Calculated properties

[HSE06] InSSb3Se4Te, 2D form (remark: doubtful): electron affinity χ = 4.53 eV
[HSE06@PBE] strontium telluride, (001)-oriented film, thickness ~13 Å, Ba replacing the outermost Sr atoms: electron affinity χ = 2.15 eV
[PBE] monoclinic ordered Ge0.25Si0.75C (0 1 0) (Cm), t_film = 4.3 Å: electron affinity χ = 4.67 eV
[PBEsol] tetragonal lanthanum vanadate (1 1 0), t_film = 7.9 Å: electron affinity χ = 4.27 eV
[HSE06@PBE] rock-salt zinc oxide (0 0 1), t_film = 6.5 Å: electron affinity χ = 4.22 eV [experiment: ZnO (P63mc): electron affinity 4.5 eV]
[PBEsol] orthorhombic H4LiN2Na (0 1 0) (Fdd2), t_film = 10.5 Å: electron affinity χ = 1.67 eV
[PBEsol] SiO2 (I-4), (110) surface, 18.8 Å film: electron affinity χ = 4.33 eV [experiment: SiO2 (amorphous): electron affinity 0.9 eV (300 K, approximate)]
[HSE06@PBE] orthorhombic ordered CdS0.8Se0.2 (1 0 0) (Imm2), t_film = 4.2 Å: electron affinity χ = 3.64 eV
[PBE+D3] trigonal AsGa3Sb2 (11-20) (P3m1), t_film = 4.2 Å: electron affinity χ = 3.79 eV
[PBEsol] monoclinic ordered AlP0.75As0.25 (0 1 0) (Cm), t_film = 7.8 Å: electron affinity χ = 4.46 eV
[r2SCAN] rhombohedral ClLi4N (11-20) (R-3m), t_film = 3.6 Å: electron affinity χ = 1.65 eV
[HSE06] orthorhombic Mg3SSeTe (1 0 0) (Imm2), t_film = 8.5 Å: electron affinity χ = 3.09 eV